Simulation summary

CaCr2Se4 [P2/m, monoclinic] | r²SCAN | hole mass (at 5° from the normal to the bc plane) 0.63 m_e | hole mass (along b) 1.7 m_e | hole mass (at 5° from c) 2.3 m_e
ZnNiFe4O8 [R3m, rhombohedral] | r2SCAN+U | hole mass (in the ab plane) 10 m_e | hole mass (along c) 4.6 m_e
KPbVBr6 [P-31c, trigonal] | r2SCAN+U+rVV10 | hole mass (in the ab plane) 2.9 m_e | hole mass (along c) 44 m_e
BiCdS2Cl [Pnma, orthorhombic] | r²SCAN | hole mass (along c) 2.0 m_e | hole mass (along b) 2.4 m_e | hole mass (along a) 3.0 m_e
C11H14O8 [P21, monoclinic] | r2SCAN+rVV10 | hole mass (at 5° from c) 3.3 m_e | hole mass (at 5° from the normal to the bc plane) 16 m_e | hole mass (along b) 38 m_e
C12H26Br2N2O2 [P-1, triclinic] | r2SCAN+rVV10 | hole mass (at 5° from [110]) 1.9 m_e | hole mass (at 7° from [1−10]) 11 m_e | hole mass (at 3° from the normal to the ab plane) 24 m_e
CdPaTaO6 [P-31c, trigonal] | r²SCAN | hole mass (in the ab plane) 2.1 m_e | hole mass (along c) 2.5 m_e
(C8H14N2)Cl2 [P-1, triclinic] | r2SCAN+rVV10 | hole mass (at 30° from the normal to the bc plane) 1.4 m_e | hole mass (at 10° from [10−1]) 2.6 m_e | hole mass (at 5° from the normal to the ac plane) 8.5 m_e
CuOsBr6 [C2/m, monoclinic] | r2SCAN+rVV10 | hole mass (along c) 1.9 m_e | hole mass (along b) 4.1 m_e | hole mass (normal to the bc plane) 7.6 m_e
weberite-type Ag2NiInF7 | r2SCAN+U | hole mass (along b) 22 m_e | hole mass (along c) 40 m_e | hole mass (along a) 42 m_e
C6H4O2NBr [P-1] | r2SCAN+rVV10 | hole mass (at 4° from [11−1]) 1.2 m_e | hole mass (at 13° from [1−1−1]) 5.6 m_e
CdPdCl4 [P21/c, monoclinic] | r2SCAN+rVV10 | hole mass (along b) 1.4 m_e | hole mass (at 12° from the normal to the bc plane) 3.9 m_e | hole mass (at 12° from c) 15 m_e
Y2GaSbO7 [Imma, orthorhombic] | r²SCAN | hole mass (along a) 0.85 m_e | hole mass (along b) 2.1 m_e | hole mass (along c) 4.5 m_e
UO2Br2·3H2O [P21/c, monoclinic] | r2SCAN+rVV10 | hole mass (normal to the bc plane) 30 m_e | hole mass (along b) 32 m_e
K2NiTeO6 [R3, rhombohedral] | r2SCAN+U | hole mass (in the ab plane) 14 m_e
AgUF6 [P42/mcm, tetragonal] | r2SCAN+U | hole mass (in the ab plane) 6.2 m_e | hole mass (along c) 15 m_e
Ag2MgNpS4 [P2/m] | r²SCAN | hole mass (at 6° from [101]) 0.48 m_e | hole mass (along b) 1.4 m_e | hole mass (at 7° from [10−1]) 3.1 m_e
CdIn4I6 [P4/mnc, tetragonal] | r2SCAN+rVV10 | hole mass (in the ab plane) 0.93 m_e | hole mass (along c) 0.39 m_e
PtVS4 [P1, triclinic] | r2SCAN+rVV10 | hole mass (at 23° from [1−10]) 0.87 m_e | hole mass (at 12° from [11−1]) 2.4 m_e | hole mass (at 17° from [111]) 4.6 m_e
gamma-SnF2 | r²SCAN | hole mass (in the ab plane) 1.6 m_e | hole mass (along c) 1.4 m_e
Ag6TaVS8 [P-4m2, tetragonal] | r2SCAN+rVV10 | hole mass (in the ab plane) 0.85 m_e | hole mass (along c) 0.76 m_e
Li2CoMnCl6 [R3, rhombohedral] | r2SCAN+U | hole mass (in the ab plane) 11 m_e | hole mass (along c) 6.7 m_e
2H-BaNiO3 | r2SCAN+U | hole mass (in the ab plane) 3.5 m_e | hole mass (along c) 3.8 m_e
RbAgCdBr4 [P21/m, monoclinic] | r2SCAN+rVV10 | hole mass (along b) 0.61 m_e | hole mass (at 10° from [10−1]) 15 m_e
C32H26N2O2S4 [P-1, triclinic] | r2SCAN+rVV10 | hole mass (at 21° from [110]) 3.5 m_e | hole mass (at 17° from [1−10]) 4.9 m_e
Na3GaAs2 [Ibam, orthorhombic] | r2SCAN+rVV10 | hole mass (along c) 0.77 m_e | hole mass (along b) 1.6 m_e | hole mass (along a) 2.0 m_e
Ra2CuO3 [Immm, orthorhombic] | r²SCAN | hole mass (along b) 0.22 m_e | hole mass (along c) 3.7 m_e | hole mass (along a) 14 m_e
Tl2HAsO4 [P1, triclinic] | r²SCAN | hole mass (at 7° from [101]) 0.48 m_e | hole mass (at 27° from b) 1.1 m_e | hole mass (at 28° from the normal to the bc plane) 4.1 m_e
AgUBr6 [C2, monoclinic] | r2SCAN+rVV10 | hole mass (at 7° from [10−1]) 4.6 m_e | hole mass (at 8° from [101]) 15 m_e | hole mass (along b) 42 m_e
Pd3V2S8 [Pbam, orthorhombic] | r²SCAN | hole mass (along c) 0.95 m_e | hole mass (along a) 1.5 m_e | hole mass (along b) 2.2 m_e
CuMg2WO6 [P21/c, monoclinic] | r²SCAN | hole mass (along b) 6.1 m_e | hole mass (at 5° from a) 9.5 m_e | hole mass (at 5° from the normal to the ab plane) 16 m_e
Cs3BaGe2Br9 [P-3m1, trigonal] | r2SCAN+rVV10 | hole mass (in the ab plane) 0.41 m_e | hole mass (along c) 0.50 m_e